Computed values

KCrSeTe [R3m], (11-20) surface, 7.9 Å film | DFT-LDA (remark: doubtful: it includes the strain energy of another functional's geometry) | surface energy: 0.6 J/m2
BeGaAlSe4 [I-4] | hybrid DFT (HSE06) | calculated widest gap near the Fermi level: 2.787 eV | calculated gap between filled and empty levels: 2.787 eV
tetragonal Cr1 Na2 O4(1 0 0) surface [I-42m], film thickness 5.5 Å | WC | ionization energy: 6.1 eV
W2Mo2Ru10AgIr [Imm2] | DFT (r2SCAN) | density of states within about 0.4 eV of the Fermi level: 0.713 states/eV per atom | energy of mixing from WMoRu5Ag and WMoRu5Ir in the Amm2 structure: -11.01 meV/atom
rhombohedral Co1 La2 Mn1 O6 [R-3] | DFT (PBEsol) | density of states within about 0.4 eV of the Fermi level: 0.417 states/eV per atom | spin polarisation near the Fermi level: -59.92 % | largest spin moment on one atom: 2.635 μB
tetragonal Ba1 Ca1 Ge2 Rh2 [P4mm], neutral Rh-site vacancy, 24-atom supercell | r2SCAN+SOC | density of states within about 0.4 eV of the Fermi level: 0.551 states/eV per atom
monoclinic Pt1 S8 Sn2 Ti1 [P2/m], neutral S-site vacancy (next to 1 Pt and 2 Sn), 24-atom simulation cell, with respect to the elemental phases | SevenNet-0 (machine-learned potential) (remark: doubtful: it includes the strain energy of another functional's geometry) | defect formation energy: 0.6 eV
trigonal Au2 Ca1 Sn2 Sr1 [P-3m1] | PET-OMat-S (machine-learned potential) | shear modulus (Hill average): 27.61 GPa | Young's modulus (Hill average): 69.60 GPa | elastic constant C11: 114.7 GPa | elastic constant C12: 43.02 GPa | elastic constant C13: 23.13 GPa | elastic constant C33: 59.05 GPa
monoclinic Fe1 Mn2(0 0 1) surface [C2/c], film thickness 7.8 Å | r2SCAN+rVV10 | work function: 5.1 eV
rhombohedral Ag1 Ba2 Cu1(11-20) surface [R3m], film thickness 4.6 Å | DFT (PBEsol) | density of states within about 0.2 eV of the Fermi level: 0.611 states/eV per atom
tetragonal Ag4 Ca1 Pd2 [I4/mmm], neutral Pd on the Ag site, 28-atom simulation cell, with respect to the elemental phases | hybrid DFT (HSE06) (remark: doubtful: it includes the strain energy of another functional's geometry) | defect formation energy: -0.5 eV
monoclinic Bi2 In2 Sb2 Te9 [Cm], two-dimensional (2D) nanosheet, thickness 1 layer | rVV10 | ionization energy: 5.3 eV
Mo3Co [Pm-3n], Ni substituting for Co, 1 in 8 | DFT (PBEsol) | substitution energy: -0.1 eV
Hf1 Se3, I atom occupying a Se lattice site (3-fold site) in a sheet, 1-in-48 replacement | DFT (PBEsol) | work function: 5.1 eV
monoclinic ordered HfS1.6Se0.4 [C2/m], two-dimensional (2D) nanosheet, thickness of 2 layers | r2SCAN+rVV10 | electron affinity: 5.1 eV
Zr3Ge3N8 [Imm2], neutral Li interstitial, 28-atom cell, from the pure elements | SCAN (remark: doubtful: it includes the strain energy of another functional's geometry) | defect formation energy: -0.8 eV
rhombohedral In2 Mg3 Ni2(10-11) surface [R-3m], film thickness 11.5 Å | DFT-LDA (remark: doubtful: the cells may differ in a second way, such as a distortion that only some of them made, so their differences needn't come from the stated change) | work function: 3.6 eV
LaYAuZn [P4mm], (110) surface, 7.7 Å film | hybrid DFT (HSE06) (remark: doubtful: it includes the strain energy of another functional's geometry) | surface energy: 0.9 J/m2
monoclinic Cl1 Na1 O2 [C2/c] | HSE12 | calculated smallest direct gap: 4.978 eV
orthorhombic Pb4 S2 Se1 Sn2 Te3 [Amm2] | hybrid DFT (HSE06) (remark: doubtful: the cell and its end members may not have kept one structure) | energy of mixing from Pb2SnSSe2 and Pb2SnSTe2 in the I4/mmm structure: 5.827 meV/atom
PdZrMoSe6 [Cm] | rVV10 | density of states within about 0.2 eV of the Fermi level: 0.286 states/eV per atom
Na5HCl4 [I4/mmm], (100) surface, 7.8 Å film | PBEsol+D3(BJ) | calculated smallest direct gap: 3.757 eV
trigonal Al1 C2 N2 Nb3 [P3m1], neutral Nb-site vacancy (next to 4 C), 32-atom simulation cell, with respect to the elemental phases | DFT (r2SCAN) | defect formation energy: 3.4 eV
trigonal O9 Sc1 Sr3 Ti2 [P-3m1], neutral Ti-site vacancy, 30-atom simulation cell, with respect to the elemental phases | PET-OMAD-S (machine-learned potential) | defect formation energy: 16.8 eV